Computed values

Calculations on TiNiGe₂ (Pmn2₁) with AM05 yield a formation energy per atom of -0.41 eV atom⁻¹.
Calculations on RuNbO4 (Cmmm) with LDA (remark: doubtful: it includes the strain energy of another functional's geometry) yield a formation energy per atom of -2.11 eV atom⁻¹.
Calculations on TaVO5 (Pmm2) (+1.5% shear strain between [010] and [001]) with PBE yield a directional harmonic mean hole mass ⟨1/mh*⟩⁻¹ of 2.794 m₀, a strain-induced change in total energy of 0.508 meV atom⁻¹ and a σ_shear of 0.814 GPa.
With PBE, we obtain for GeSi₅ (P3m1) a mean atomic volume of 20.9 Å³ per atom.
Calculations on 3R-tungsten disulfide (uniaxially strained by +1.6% along [112̄0]) with PBE+D3(BJ) yield an ε(0) of 11.9.
Calculations on ordered Zr₀.₅Ti₀.₅Si₂ (Amm2) (-3.6% (100) biaxial strain) with LDA yield a first-shell Si bond distance (max.) of 3.029 Å and a strain perpendicular to the (100) plane of 2.181 %.
Calculations on PbHgTe₂ (R3m) with SevenNet-0+D3(BJ) (machine-learned potential) (remark: doubtful: it relaxed to a cell whose proportions differ from the given one's by over 8%) yield a mean atomic volume of 37.6 Å³ per atom.
With PBEsol, we obtain for SrCdAsBr (Pmm2) (remark: doubtful) an arithmetic mean of the Voigt and Reuss shear moduli of 8.20 GPa, a Young's modulus E in the Hill approximation of 21.59 GPa, an isotropic Poisson ratio (VRH) of 0.317, a longitudinal wave velocity of the polycrystalline aggregate of 2.486 km/s, a speed of sound (shear waves, polycrystal) of 1.287 km/s and a Debye characteristic temperature from elastic data of 138.4 K.